Computed values

DFT (r2SCAN) run on Mn4CrSe5 (C222_1) finished: E_form = -0.9 eV atom⁻¹